DFT results

| formula | symmetry | system | experiment | theory | remark | result |
|---|---|---|---|---|---|---|
| Ta3NbCo4Ge4 | P-43m | - | - | MACE-MPA-0+D3(BJ) (machine-learned potential) | - | lowest optical phonon at the zone centre (negative if imaginary) 102.2 cm⁻¹ |
| LiVN2 | I-42d | - | - | r²SCAN | - | electron effective mass 0.63 electron masses |
| Fe4Al3 | I4/mmm | +1.5% [001] uniaxial strain | - | PET-OMat-S (machine-learned potential) | - | lowest optical phonon at the zone centre (negative if imaginary) 124.5 cm⁻¹ |
| Ba3Ta2O8 | R-3m | - | - | DD-RSH-CAM | - | calculated band gap 7.68 eV |
| RbInPH | P6_3mc | - | - | r²SCAN | - | density 3.867 g/cm³; mean distance to the nearest neighbour 2.255 Å; lattice constant a 4.228 Å; lattice constant c 12.89 Å; mean distance from the In site to its first shell of neighbours 1.828 Å |
| TiCr2 | Fd-3m | +1.12% shear deformation between [001] and [110] | - | GGA-PBEsol | - | lowest optical phonon at the zone centre (negative if imaginary) 234.5 cm⁻¹ |
| WO3 | Pm-3m | +6.75% shear deformation between [001] and [110] | - | r²SCAN | - | lowest optical phonon at the zone centre (negative if imaginary) -324.2 cm⁻¹ |
| MoTlOCl4 | C2 | - | - | optPBE-vdW | - | calculated band gap 0.41 eV |
| ZrNbCu2Si4 | P4mm | - | - | GGA-PBEsol | - | lowest optical phonon at the zone centre (negative if imaginary) 143.5 cm⁻¹; resistivity from phonons at 300 K (in the basal plane) 15.78 μΩ cm; resistivity from phonons at 300 K (along c) 63.34 μΩ cm; electron-phonon coupling constant λ 0.180; electrons' mean free path at 300 K 16.26 nm |
| LiCu2SbS4 | I-42m | - | - | SevenNet-0 (machine-learned potential) | - | formation energy -0.44 eV per atom |
| WAlS4 | Cmmm | +1.8% shear deformation between [100] and [001] | - | r²SCAN | - | density of states within about 0.2 eV of the Fermi level 0.569 states/eV per atom; energy relative to the unstrained cell 1.319 meV/atom; shear stress 1.230 GPa |
| LaAgAlSi2 | I4mm | - | - | GGA-PBEsol | - | formation energy -0.41 eV per atom |
| HfZr3Ta4N4 | I4mm | - | - | PET-OMat-S (machine-learned potential) | - | formation energy -1.18 eV per atom |
| HgPbSe2 | P-4m2 | biaxially strained by +3% in the (110) plane | - | HSE | - | calculated smallest direct gap 1.260 eV; energy relative to the unstrained cell 4.150 meV/atom; mean in-plane stress, positive in tension 0.636 GPa |
| CsNbS2 | P-6m2 | - | - | r²SCAN | - | lowest optical phonon at the zone centre (negative if imaginary) 71.66 cm⁻¹ |
| WCu3Al4 | Cmmm | - | - | GGA-PBEsol | without LO-TO splitting | highest zone-center phonon 343 cm⁻¹ |
| ZrMoS4 | Pmmn | - | - | rVV10 | - | density of states within about 0.4 eV of the Fermi level 0.603 states/eV per atom; shear modulus (Hill average) 20.93 GPa; Young's modulus (Hill average) 55.12 GPa; Poisson's ratio (Hill average) 0.317 |
| Ru4Ni2Al3Ga3 | I4/mmm | - | - | PET-OMat-S (machine-learned potential) | - | formation energy -0.49 eV per atom |
| V2Ru3Zn | P4/mmm | -2.4% [001] uniaxial strain | - | HSE12 | doubtful: the k-mesh, or the interpolation on it, may be too coarse | density of states within about 0.2 eV of the Fermi level 0.262 states/eV per atom |
| wurtzite AlN | P6_3mc | +2.25% shear deformation between [0001] and [11-20] | unstrained AlN (P63mc): electronic permittivity 4.6; unstrained AlN (wurtzite, P63mc): refractive index 2.25 (at 400 nm) | r²SCAN | - | lowest optical phonon at the zone centre (negative if imaginary) 249.3 cm⁻¹; mean electronic relative permittivity 4.203; long-wavelength refractive index (mean over directions) 2.050 |
| ZrAuCu | P-6m2 | - | - | r²SCAN+rVV10 | - | resistivity times mean free path, ρλ (in the basal plane) 13.85 10⁻¹⁶ Ω m²; resistivity times mean free path, ρλ (along c) 8.383 10⁻¹⁶ Ω m² |
| NaHgSbO4 | I-4 | - | - | GGA-PBEsol | - | calculated band gap 1.18 eV |
| Hf3TiIn | Imm2 | +1% [100] uniaxial strain | - | N12 | - | density of states within about 0.2 eV of the Fermi level 1.377 states/eV per atom; energy relative to the unstrained cell 0.526 meV/atom; uniaxial stress, positive in tension 0.949 GPa |
| SnPbSi4C2Ge4 | Cm | - | - | r²SCAN | - | density 5.229 g/cm³; mean distance to the nearest neighbour 2.194 Å; lattice constant a 19.94 Å; lattice constant b 3.829 Å; lattice constant c 6.642 Å; β of the conventional cell 109.5 ° |